Calculated properties

At the transition-state theory on HSE06-D3(BJ)//r2SCAN+rVV10 level, the reaction MoCl5 → MoCl4* + Cl* at a full inhibitor layer of 3-hexyne (bound by hexyne + H* → C6H11*; 2.7 per nm²), less one molecule per cell, on amorphous TiO2 with 4.1 OH per nm² (1.46 nm² cell, gas at 10 Pa) (remark: not checked against measurements; an unconfirmed saddle; one patch of a glass that a learned potential made; the product can fall back, so it assumes a further step that takes 1 s; with estimated vibrations) shows a log10 of the net rate per site in s⁻¹, ignoring competing reactions (250 °C) of -1.3, a log10 of the net rate per site in s⁻¹, ignoring competing reactions (400 °C) of -3.4 and a log10 of the net rate per site in s⁻¹, ignoring competing reactions (550 °C) of -5.3.
According to r2SCAN, Rh self-diffusion along the coincidence interface of Rh(111) with Si-terminated 3C-SiC(111) (4:3 supercell match, relative rotation 30°, with the strain (0.7% and 0.7%) applied to SiC) (remark: this method missed its lab check; an idealized interface; may depend on the cell's width) has an activation energy including any defect formation (along [-101]) of 3.06 eV and an activation energy including any defect formation (along [1-21]) of 3.06 eV.
At the rev-vdW-DF2 level, CF4 adsorbed on Mo(110) (remark: this method missed its lab check) shows an adsorption energy (negative if bound) of -0.14 eV and a formation energy (against HF(g), CH4(g) and H2(g)) of 2.37 eV.
At the RPBE//rev-vdW-DF2 level, the reaction C6H6* → cyclo[CCHCHCHCHCH]* + H* on Cu(111) (remark: the reactant is unbound in this method, so this means little) shows an activation barrier from the adsorbed reactant of 1.40 eV.
At the HISS level, interstitial O near the interface of amorphous SiO2 on amorphous InGaZnO4 (3.2 Å into the amorphous InGaZnO4 from interface 2, bonded to 2 In + 1 O at charge +1, bonded to 3 In + 1 Zn at charge -2) (remark: one site in one model; one charge is only metastable; the glass itself may hold the carrier; includes a wider rearrangement of the stack; the same calculation in HSE06 missed its lab check) shows a transition level above valence band of amorphous InGaZnO4 (0/-1) of 3.73 eV.
According to r2SCAN+rVV10, a surface W atom (bonded to H and 10 W, and to C of the adsorbate; level with the adsorbate-free surface's top heavy atom; one of 3 alike) beside intact adsorbed (2,4-dimethylpentadienyl)(ethylcyclopentadienyl)ruthenium on clean W(110) surface (coverage = 0.88/nm2) (remark: partly dissociated, with a bond stretched by over 18%) has a bond length W-H of 2.11 Å, a shortest bond length W-W of 2.70 Å, a longest bond length W-W of 3.20 Å and a bond length W-C (to the adsorbate) of 2.36 Å.
At the HSE06 on r2SCAN geometries level, an O atom (bonded to 3 Ga; 2.96 Å from the defect) at an O vacancy (charge +2; the missing O was bonded to 3 Ga; nearest metals Ga at 2.1 Å, Ga at 2.1 Å, Ga at 2.3 Å, Ga at 2.7 Å and Ga at 3.1 Å) in amorphous Ga2O3 (a-Ga2O3) (remark: such values missed their lab check; a learned potential made the glass) shows a quadrupole coupling C_Q of ¹⁷O of 6.23 MHz.
According to RPBE//rev-vdW-DF2, H2* dissociation to 2 H* on the Ir(111) surface covered with 2.5 EtCp per nm² (supercell area of 1.61 nm²) (remark: the saddle is mainly another motion than the bond's breaking; the clean surface's cell may differ in width; the clean surface's value is doubtful) has an energy of the transition state less that on the clean surface, both relative to the gas of 0.62 eV.
At the r2SCAN + Boltzmann transport with a constant mean free path level, gamma-Rh2SrAs2 (structure optimized with r2SCAN) (remark: this method missed its lab check; the mean Hall coefficient's sign depends on the scattering that is assumed; the bands' parts of the mean Hall coefficient nearly cancel, so unequal scattering could change even its sign) shows an ordinary weak-field Hall coefficient at 295 K (negative if electron-like) (field along a) of 0.336 ×10⁻¹⁰ m³/C, an ordinary weak-field Hall coefficient at 295 K (negative if electron-like) (field along c) of -1.63 ×10⁻¹⁰ m³/C and an ordinary weak-field Hall coefficient at 295 K (negative if electron-like) (averaged over directions) of -0.318 ×10⁻¹⁰ m³/C.
According to transition-state theory on HSE06-D3(BJ)//r2SCAN+rVV10, the reaction N-H* + Hf(OtBu)4 → N-Hf(OtBu)3* + tBuOH (Hf(OtBu)4 = tetrakis(tert-butoxo)hafnium) on β-Si3N4(0001) with 6.0 OH and 6.0 NH per nm² (1.50 nm² cell, gas at 10 Pa) (remark: r2SCAN+rVV10 missed its lab check on sticking probabilities; a higher saddle may lie on the way; the slab has a lower form; with estimated vibrations) has a log10 of the net rate per site in s⁻¹, ignoring competing reactions (150 °C) of -14.3, a log10 of the net rate per site in s⁻¹, ignoring competing reactions (250 °C) of -12.9, a log10 of the net rate per site in s⁻¹, ignoring competing reactions (350 °C) of -11.9 and a log10 of the net rate per site in s⁻¹, ignoring competing reactions (450 °C) of -11.2.
At the optB88-vdW//r2SCAN+rVV10 level, the reaction OMe* + aniline → NHPh* + MeOH on SiO2(101) (α-cristobalite, OCH3 coverage 4.9 nm⁻²) (surface cell area 1.63 nm²) (remark: not checked against measurements) shows a reaction energy (from the separated reactants to the adsorbed products) of -0.23 eV, a reaction energy (from the separated reactants to the separated products) of 0.19 eV and a desorption energy of the gaseous product of 0.42 eV.
According to HSE06 on r2SCAN+rVV10 geometries, rutile-type TiO2 with 4 substitutional In on the Ti sublattice and 2 vacancies on the O sublattice per 8-formula-unit cell (lowest arrangement found, stress-free, space group Imma) (remark: not checked against measurements; the rutile cell is probably only metastable) has a computed band gap of 4.5 eV.
At the r2SCAN + T-matrix and Boltzmann transport level, N on Ge's site in zinc-blende GeSi (space group F-43m) (ordered model, charge -1, N relaxed off the site, no free-carrier scattering, 1e20 defects/cm³) (remark: this method missed its lab check on dopants that give free carriers; the real, disordered material conducts heat much less well; its structure depends on the supercell's size) shows a mean phonon-defect scattering rate (0.5 THz) of 0.14 ns⁻¹, a mean phonon-defect scattering rate (1 THz) of 3.1 ns⁻¹, a mean phonon-defect scattering rate (1.5 THz) of 39 ns⁻¹, a mean phonon-defect scattering rate (2 THz) of 220 ns⁻¹, a mean phonon-defect scattering rate (3 THz) of 66 ns⁻¹ and a mean phonon-defect scattering rate (4 THz) of 110 ns⁻¹.
According to r2SCAN+SOC, Zr3O (space group P6322) (structure optimized with r2SCAN) has a ballistic conductance per area (across the (0001) plane) of 0.499 ×10¹⁵ S/m², a ballistic conductance per area (across the (10-10) plane) of 0.232 ×10¹⁵ S/m², a ballistic conductance per area (across the (11-20) plane) of 0.235 ×10¹⁵ S/m² and a ballistic conductance per area (across the (10-11) plane) of 0.410 ×10¹⁵ S/m².
According to DD-PBE0 on HSE06 geometries, an O_i-Al_Zn pair in ZnGaInO4 (space group P2/m) (Ga and Zn ordered in rows, charge 0, spin 1/2, about C1 symmetry, nucleus: O with 1 Al at 1.82 Å, 1 Ga at 1.82 Å, 1 O at 2.05 Å and 1 Zn at 2.24 Å, part of the defect, 2.05 Å from the atom with the most spin) (remark: this charge is never the stable one) has an isotropic ¹⁷O hyperfine coupling a of -82.5 MHz, an axial ¹⁷O hyperfine coupling b (A∥ = a + 2b) of -71.0 MHz and a net spin on the atom (in its Voronoi cell) of 0.427 electrons.
According to rev-vdW-DF2 on r2SCAN+rVV10 geometries, the reaction Si-C + CH3OH → Si-OCH3 + H-C of one molecule with one Si-C bond in hydrogenated amorphous silicon carbonitride (a-SiCN:H, 39 at.% H, Si36N22C28H54 cell) (a single 1.96 Å bond, picked for its low TS energy, between the attacked Si (bound to 1 N, 3 C) and the leaving C (bound to 1 H, 3 Si, angles to the bond 102°, 111°, 121°)) (remark: the same calculation in r2SCAN+rVV10 missed its lab check on reaction energies; the glass is a bond-switching model) has a reaction energy (from the free gas and the empty glass, negative if favourable) of -1.08 eV.
At the rev-vdW-DF2 level, Al(Me-amd)(CH3) surface species on Al/Co-terminated CoAl(110) (Me-amd: N,N'-dimethylacetamidinate) shows a net Bader charge on the adsorbate of 0.56 e, a work function change on adsorption (one adsorbate per 0.91 nm²) of -1.21 eV and a highest harmonic wavenumber of the adsorbate of 3042 cm-1.
According to r2SCAN-D4//PBE0-D3(BJ), the gas-phase reaction SnMe3(NHtBu) → SnMe3(NH2) + Me2C=CH2 (remark: not checked against measurements) has an activation enthalpy at 298 K (one step) of 254.0 kJ/mol.
At the r2SCAN+rVV10 level, polar o-Hf0.5Zr0.5O2 with 3.12% of the cations replaced by Co and 1.56% of the O sites left vacant as compensation (fully relaxed, single Zr16Hf15CoO63 SQS) (remark: not checked against measurements) shows a Hill bulk modulus of 213 GPa and a Hill shear modulus of 107 GPa.
According to r2SCAN+rVV10, Nb adatom on a free-standing 1T-PtS2 monolayer containing a single top-layer S vacancy (at the first-order saddle point of the penetration path) has a height above the sheet's mid-plane of -2.31 Å, a Bader charge of Nb of 1.42 e, a Hirshfeld moment of Nb of 1.69 μB, a net spin moment of 3 μB, a shortest Nb-S distance of 2.35 Å and a shortest Nb-Pt distance of 2.69 Å.
At the ωB97M-V//r2SCAN+rVV10 level, the reaction [C2H5O]* + HfI4 → I* + [C2H5O]HfI3 at a full inhibitor layer of ethanol (bound by EtOH + OH* → C2H5O* + H2O; 5.9 per nm²), less one molecule per cell, on amorphous HfO2 with 6.7 OH per nm² (1.19 nm² cell) (remark: not checked against measurements; in the adsorbed product the ligand only bridges to the surface; one patch of a glass that a learned potential made) shows a reaction energy (from the separated reactants to the adsorbed products) of -1.70 eV.
According to PBEsol + Boltzmann transport with a constant mean free path, Mo2NiB2 (space group Immm) (r2SCAN structure, axes a < b < c) (remark: not checked against measurements) has a transverse orbital magnetoresistance Δρ/ρ (averaged over three axes, with field times mean free path at 100 T nm) of 2.6 %, a transverse orbital magnetoresistance Δρ/ρ (averaged over three axes, with field times mean free path at 1000 T nm) of 64 %, a longitudinal orbital magnetoresistance Δρ/ρ (averaged over three axes, with field times mean free path at 100 T nm) of 1.3 % and a longitudinal orbital magnetoresistance Δρ/ρ (averaged over three axes, with field times mean free path at 1000 T nm) of 24 %.
According to r2SCAN + Boltzmann transport, MnP-type PdSi (space group Pnma) (remark: this method missed its lab check) has a phonon-limited resistivity at 295 K (along a) of 12.2 μΩ cm, a phonon-limited resistivity at 295 K (along b) of 17.1 μΩ cm, a phonon-limited resistivity at 295 K (along c) of 16.2 μΩ cm and a phonon-limited resistivity at 295 K (averaged over directions) of 14.9 μΩ cm.
According to PBE0-D3(BJ), gaseous [ZnMe(vinyl)]2 has a shortest Zn-C distance (centre to ligand) of 1.929 Å, a longest Zn-C distance (centre to ligand) of 1.947 Å, an intrinsic atomic orbital charge on the central Zn of 1.22 e, a Bader charge on the central Zn of 0.86 e and a distance between the two central atoms of 3.136 Å.